First-principles data

TiSi₃C₄(010) surface (space group Cm), 7.8 Å thick layer by DFT-LDA → EA 4.06 eV
Ba₃MgY₃Se₈ (space group R3̄m) by r2SCAN meta-GGA → cell length a 8.384 Å, cell length c 22.40 Å
Hf₅ZrRu₆ (space group Cmmm), neutral antisite Zr on the Hf sublattice (site 3 of 3), 36 atoms per supercell by optB88-vdW → electronic DOS in a window of about ±0.4 eV centered on the Fermi energy 0.315 states/eV per atom
BaCaTe2 (space group P4/mmm) by DFT (PBEsol) → computed Eg 1.35 eV
Pb₂HgS₃(001) surface (space group C2/m), 12.0 Å thick layer by LAK → VBM depth below vacuum 4.65 eV
Cs₂InBiI₆(101̄0) surface (space group R3̄), 5.1 Å thick layer by DFT (PBEsol) → VBM depth below vacuum 4.94 eV
Mg₃Zn₈Ga (space group Cm), neutral vacancy on the Mg sublattice (next to 3 Ga, 1 Mg and 12 Zn), 36-atom host supercell, chemical potentials taken from the elemental phases by r2SCAN meta-GGA → formation energy 0.90 eV
Zr2ScPt3Zn3 (space group Amm2) by r2SCAN+D3(BJ)-ATM → volume 17.2 Å³/atom
Zn₂SnSe₄ (space group I4̄2m), Sb atom occupying a Sn lattice site, 1/5 substitution by DFT-LDA (remark: doubtful: it includes the strain energy of another functional's geometry) → substitution energy 1.37 eV
SrMg3Ag2 (space group P6/mmm), neutral H interstitial, 36-atom cell by r2SCAN meta-GGA → electronic DOS in a window of about ±0.4 eV centered on the Fermi energy 0.460 states/eV per atom
SnGe₂ (space group I4̄m2), Sb atom occupying a Ge lattice site (next to 4 Sn), 1/20 substitution by PET-MAD-S 1.6 (machine-learned potential) → substitution energy 0.23 eV
PtNi8 (space group I4/mmm), (100) surface, 7.5 Å film by PBEsol+DMFT → computed Eg 0.00 eV
TaPd₂(010) surface (space group Immm), 7.7 Å thick layer by r2SCAN meta-GGA → electronic DOS in a window of about ±0.2 eV centered on the Fermi energy 0.739 states/eV per atom
Sc₃Sn(111) surface (space group Pm3̄m), 10.3 Å thick layer by rev-vdW-DF2 → electronic DOS in a window of about ±0.2 eV centered on the Fermi energy 1.894 states/eV per atom
Ca₄Cu₃Zn (space group Pmm2) by r2SCAN meta-GGA → electronic DOS in a window of about ±0.4 eV centered on the Fermi energy 0.581 states/eV per atom
ScHf₂Si₂ (space group P4/mbm), Al atom occupying a Si lattice site, 1/12 substitution by HSE06 hybrid DFT → electronic DOS in a window of about ±0.4 eV centered on the Fermi energy 0.639 states/eV per atom